Simulation summary

| Compound | Space group | Functional | Result |
|---|---|---|---|
| cubic pyrochlore Sc2Ge2O7 | - | DFT (r2SCAN) | shear modulus 137 GPa; Young's modulus 344 GPa |
| BaKRbSiTe4 | I222 | r²SCAN+rVV10 | net moment 0.00 μB per atom |
| NbBiK2O6 | R-3 | DFT (r2SCAN) | shear modulus 30 GPa; Young's modulus 80 GPa |
| Zr7Nb2N9 | Fm-3m | DFT (r2SCAN) | energy of formation -1.76 eV per atom |
| Si39BC39As | P1 | DFT (r2SCAN) | calculated band gap 2.40 eV |
| InLiTe2 | P-4m2 | r²SCAN+rVV10 | shear modulus 12 GPa; Young's modulus 32 GPa |
| CdP2O6N2H6 | P21 | r²SCAN+D4 | energy of formation -1.38 eV per atom |
| Ag3Cl2F2 | P-1 | DFT (r2SCAN) | shear modulus 7 GPa; Young's modulus 19 GPa |
| AlMgLuCaLi2N4 | P21/m | DFT (r2SCAN) | volume 11.5 Å³ per atom |
| TlTi6B11 | Pmmn | DFT (r2SCAN) | energy of formation -1.00 eV per atom |
| Pd8B | Fm-3m | DFT (r2SCAN) | density 11.12 g/cm³; cohesive energy 4.45 eV/atom; states at Fermi level 0.85 per eV per atom |
| Ba4CoNb3O12 | R-3m | DFT (r2SCAN) | energy of formation -3.00 eV per atom |